DFT results

With DFT-PBE, we obtain for SO3 (R-3c) a ρ of 4.104 g/cm3, a mean nearest-neighbour distance of 1.699 Å, a length of lattice vector a of 4.421 Å, a unit-cell edge length c of 11.48 Å and a ⟨d⟩ from the S site to its 6 NNs of 1.699 Å. Experimentally, SO3 (phase not stated) has a density of 2.29 g/cm³ (298 K).